{"formula": "Au2Zn", "sg": "Immm", "xc": "HSE06", "calculated band gap [eV]": 0.00}
{"formula": "rhombohedral RbIn2UBr6", "sg": "R3", "xc": "HSE06", "calculated band gap [eV]": 2.91}
{"formula": "monoclinic Tl3Pr2TmTe6", "sg": "C2/m", "xc": "HSE06", "remark": "4f levels left out", "calculated band gap [eV]": 0.94}
{"formula": "monoclinic NaFe2Cl6", "sg": "C2", "xc": "HSE06", "calculated band gap [eV]": 1.82}